Computed values

| crystal | system | theory | remark | valence band maximum relative to the vacuum above (at Γ) [eV] | share of the valence band maximum on layer 1 from the bottom [%] | share of the valence band maximum on layer 2 from the bottom [%] | conduction band minimum relative to the vacuum above (at K) [eV] | share of the conduction band minimum on layer 1 from the bottom [%] | share of the conduction band minimum on layer 2 from the bottom [%] |
|---|---|---|---|---|---|---|---|---|---|
| a bilayer of MoSSe (S-Mo-Se from the bottom) on MoSSe (Se-Mo-S from the bottom) in AbA BcB stacking | at +4% biaxial strain, sites lettered from the bottom, anions in capitals | HSE06 on r2SCAN+rVV10 geometries | not checked against measurements | -4.971 | 46 | 54 | -4.381 | 100 | 0.00 |